Simulation summary

With mBJ, we obtain for Y2AlGaO6 [P21/c] a calculated band gap of 6.9 eV. With DFT (PBEsol), we obtain for Bi2O2Te [Fmmm] a bulk modulus K of 81 GPa.